Calculated properties

crystal; space group; system; method; remark; result
RuCoCu2; P4/mmm; Ag substituting for Ru, 1 in 9; vdW-DF-cx; doubtful; net spin moment of the cell 18.26 μB
PrC3O6H3; R3m; neutral O vacancy (2-fold site), 26-atom cell; r2SCAN meta-GGA; -; "net spin moment of the cell 4 μB; largest spin moment on one atom 1.857 μB"
orthorhombic lanthanum gallate; Pnma; Ba_La center, 1 out of 8; HSE06 hybrid DFT; -; net spin moment of the cell 1 μB
Ca2LaAlN; P2/m; Fe_Al center, 1 out of 6; r2SCAN meta-GGA; doubtful; net spin moment of the cell 0.441 μB
Rb4PbBr6; R-3c; Se substituting for Br, 8.33% Se; r2SCAN meta-GGA; -; "net spin moment of the cell 1 μB; largest spin moment on one atom 0.411 μB"
LiRaFeF6; P312; Cu_i[0] center, 27-atom supercell; mBEEF; -; "net spin moment of the cell 14 μB; largest spin moment on one atom 4.101 μB"
CsLaTe2; R3m; Bi_Te center (site 1 of 2), 1 out of 14; BLYP; -; "net spin moment of the cell 1 μB; largest spin moment on one atom 0.396 μB"
karrooite (magnesium dititanate); -; Ga_Mg center, x_Ga = 25%; r2SCAN+D3(BJ)-ATM; -; "net spin moment of the cell 1 μB; largest spin moment on one atom 0.125 μB"
Ga3Al3P4As2; Cm; V_Al[0] center (next to 4 P), 36-atom supercell; optB88-vdW; doubtful; net spin moment of the cell 1.078 μB
Hg3S2F2; I213; O_F center, x_O = 6.25%; r2SCAN+D4; -; "net spin moment of the cell 1 μB; largest spin moment on one atom 0.581 μB"
Rb3NaW2O8; P-3m1; H_O center (2-fold site), 1 out of 16; Hartree-Fock; -; "net spin moment of the cell 1 μB; largest spin moment on one atom 0.353 μB"
Rb3ScBr6; R-3; Se_Br center, 1 out of 18; r2SCAN meta-GGA; -; "net spin moment of the cell 1 μB; largest spin moment on one atom 0.490 μB"
InAl7As8; Pmm2; neutral As vacancy (site 2 of 6), 32-atom cell; DFT (PBEsol); doubtful; net spin moment of the cell 0.927 μB
InAl2NP2; I-4m2; C_N center, 1 out of 5; optB86b-vdW; -; "net spin moment of the cell 0.989 μB; largest spin moment on one atom 0.283 μB"
Li2CrO2F; P-3m1; O_i[0] center, 24-atom supercell; r2SCAN meta-GGA; not the ground state; "net spin moment of the cell 12 μB; largest spin moment on one atom 2.572 μB"
trigonal RhRb2F6; No. 164; Rb-site K, 1 in 6; vdW-DF-C09; -; "net spin moment of the cell 3 μB; largest spin moment on one atom 0.639 μB"
Ba2LaRuO6; R-3; Br_O center, 1 out of 18; r2SCAN+D3(BJ); not the ground state; "net spin moment of the cell 8 μB; largest spin moment on one atom 1.739 μB"
cadmium metagermanate perovskite; -; Ga_Ge center, 1 out of 8; r2SCAN+rVV10; doubtful: the moment doesn't fit the electron count, so bands are partly filled on this k-mesh; "net spin moment of the cell 0.585 μB; largest spin moment on one atom 0.032 μB"
MgIn2HfO6; R3; neutral Mg-on-In antisite (site 1 of 2), 40-atom cell; mTASK; -; "net spin moment of the cell 1 μB; largest spin moment on one atom 0.128 μB"
Rb3OI; P63/mmc; V_I[0] center, 30-atom supercell; DFT (PBEsol); doubtful: the moment doesn't fit the electron count, so bands are partly filled on this k-mesh; "net spin moment of the cell 0.750 μB; largest spin moment on one atom 0.004 μB"
MgCd2Zn5O8; Pm; neutral Cd vacancy (site 1 of 2), 32-atom cell; r2SCAN+D3(BJ); -; "net spin moment of the cell 1.942 μB; largest spin moment on one atom 0.496 μB"
Sr2MnAsO6; I4/m; Br_O center (site 1 of 2), 1 out of 24; r2SCAN0; -; "net spin moment of the cell 17 μB; largest spin moment on one atom 4.052 μB"
MnPt2Se6; -; V_Se[0] center (next to 1 Mn and 2 Pt) in a sheet, 27-atom supercell; sX-LDA; doubtful; net spin moment of the cell 9 μB
Ag3AsS4 (silver thioarsenate); I-42m; Bi_S center, 1 out of 32; r2SCAN+D3(BJ); -; "net spin moment of the cell 1 μB; largest spin moment on one atom 0.255 μB"